DFT results

Crystal; Space group; System; Functional; Remark; Energy relative to the P4/mmm ordering [meV atom⁻¹]
Pb2SeTe; Imma, #74; -; HSE12; doubtful: it includes the strain energy of another functional's geometry; -13.13
Ti4Mn3Fe; I4/mmm, #139; I4/mmm order with 42% unlike pairs; MACE-MPA-0 (machine-learned potential); -; -14.64
Hf3Ru2Ni; I4/mmm, #139; I4/mmm order with 56% unlike pairs; vdW-DF-C09; doubtful: it includes the strain energy of another functional's geometry; 8.204
Ti3RuZn2; I4/mmm, #139; I4/mmm order with 67% unlike pairs; DFT (LDA); doubtful: it includes the strain energy of another functional's geometry; 48.63